HSE06 (partly with r2SCAN force constants) + T-matrix and Boltzmann transport run on 4H-carborundum, substitutional Cl on the C site (Cl_{C}), 4H polytype, C(h) site, q = -1, no phonon-carrier scattering, directionally averaged (remark: the same calculation in r2SCAN missed its lab check on dopants that give free carriers; the defect's scattering is probably a little low; from a small supercell, whose images affect the defect strongly) finished: lattice thermal conductivity at 300 K for a defect concentration of 1 × 10¹⁷ cm⁻³ = 470 W/m-K, κ_lat(300 K) at a defect concentration of 1×10¹⁸ cm⁻³ = 459 W/m-K, 300 K lattice thermal conductivity at a defect density of 1E19 cm-3 = 386 W/m-K, lattice thermal conductivity at 300 K for a defect concentration of 1 × 10²⁰ cm⁻³ = 227 W/m-K, phonon thermal conductivity at 300 K and a defect density of 1 × 10²¹ cm⁻³ = 107 W/m-K
HSE06 (partly with r2SCAN force constants) + T-matrix and Boltzmann transport run on aluminium nitride, substitutional Co on the Al site (Co_{Al}), defect conc. 1E20/cm3, q = +1, 5 unpaired e⁻, directional avg., excl. free-carrier scattering (remark: the same calculation in r2SCAN missed its lab check on dopants that give free carriers; the defect's scattering is probably a little low; leaves out scattering by the defect's spin or reorientation) finished: κL (300 K, boundary MFP 20 nm) = 29.3 W/m-K, κL (300 K, boundary MFP 100 nm) = 62.6 W/m-K, κL (300 K, boundary MFP 1000 nm) = 115 W/m-K
PBEsol (partly with r2SCAN force constants) + T-matrix and Boltzmann transport run on β-gallium sesquioxide (space group C2/m), substitutional W on the Ga site (W_{Ga}), octahedrally coordinated Ga site, +2 charge state, spin with 1 unpaired electron, without carrier scattering, averaged over crystal directions (remark: the same calculation in r2SCAN missed its lab check on dopants that give free carriers; the defect's scattering is probably a little low; leaves out scattering by the defect's spin or reorientation) finished: lattice thermal conductivity at 300 K for a defect concentration of 1 × 10¹⁷ cm⁻³ = 17.0 W/m-K, κ_lat(300 K) at a defect concentration of 1×10¹⁸ cm⁻³ = 16.9 W/m-K, 300 K lattice thermal conductivity at a defect density of 1E19 cm-3 = 16.4 W/m-K, lattice thermal conductivity at 300 K for a defect concentration of 1 × 10²⁰ cm⁻³ = 13.2 W/m-K, phonon thermal conductivity at 300 K and a defect density of 1 × 10²¹ cm⁻³ = 7.05 W/m-K
HSE06 (partly with r2SCAN force constants) + T-matrix and Boltzmann transport run on monoclinic HfO2 (space group P21/c), As on O's site, threefold O site, charge +5, As relaxed off the site, like an interstitial beside a vacancy, no free-carrier scattering, 1e20 defects/cm³, averaged over directions (remark: the same calculation in r2SCAN missed its lab check on dopants that give free carriers; the defect's scattering is probably a little low; the host's anharmonic force constants fit less well than usual) finished: κL (300 K, boundary MFP 20 nm) = 3.97 W/m-K, κL (300 K, boundary MFP 100 nm) = 5.49 W/m-K, κL (300 K, boundary MFP 1000 nm) = 7.43 W/m-K